RbCa2Cl5 [Immm], +2.4% [010]/[100] shear strain / GGA-PBEsol / lowest optical-branch frequency at the BZ center (negative for an imaginary mode): 39.13 cm^-1
WTiMoS6 [P3m1] / r2SCAN+D3(BJ) / lowest optical-branch frequency at the BZ center (negative for an imaginary mode): 23.98 cm^-1